| Crystal | System | Theory | Remark | Smallest bonded O–H distance [Å] | Longest O–H bond [Å] | d(O–Ga) [Å] | r(H···O) as hydrogen-bond donor [Å] |
|---|---|---|---|---|---|---|---|
| hydroxylated β-Ga2O3(010), with 5.8 terminal OH and 5.8 bridging OH per nm² | surface O atom (bonded to 2 H and Ga; donating an H bond to O; 0.2 Å below the adsorbate-free surface's top heavy atom) beside reacted HCOOH (split into CHO2 (on Ga) and H (on O)), coverage 0.73 per nm² | r²SCAN+rVV10 | other products may be lower | 0.97 | 1.06 | 1.97 | 1.45 |